According to RS-DDH, WO3 in P4/nmm has a computed band gap of 2.0 eV. In the lab, WO3 (phase not stated) shows a band gap of 2.7 eV (indirect, approximate).
According to MS2, cubic Cs3SO4H in P-43m has a computed band gap of 3.3 eV.
According to HSE06, tetragonal ordered Mg0.2Hg0.8S0.6Te0.4 in I-4m2 has a computed band gap of 0.7 eV.
According to HSE06, orthorhombic Cs3TaS2Se2 in Fmm2 has a computed band gap of 3.4 eV.